Computed values

| compound | symmetry | theory | remark | m_e* [m0] |
|---|---|---|---|---|
| BiZn3ClI2 | Pm | r2SCAN+D4+SOC | - | 0.13 |
| Ba2Sr2Ca4Si3Ge | I4mm | r2SCAN+SOC | - | 0.19 |
| Sn3Zn8GeO16 | Cm | r2SCAN | - | 0.23 |
| Al2Ga2As3Sb | Cmm2 | r2SCAN | - | 0.10 |
| Cd3ZnMg2Se3Te3 | Cm | PBEsol | - | 0.10 |
| CsYIn2Br3Cl3 | P1 | HSE06 | doubtful | 0.94 |
| defect chalcopyrite Al2HgTe4 | - | PBEsol | doubtful | 0.27 |
| Ba2HfMnO6 | Fm-3m | PBEsol+U | not the ground state; doubtful | 0.56 |
| Ga3Al2P4Sb | R3m | r2SCAN | doubtful | 0.15 |
| Al6PAs2Sb3 | P3m1 | r2SCAN | - | 0.17 |
| Pb5Hg2S4Se3 | R3m | BEEF-vdW | doubtful | 0.51 |
| SrPbSe2 | P4/mmm | LAK | - | 0.19 |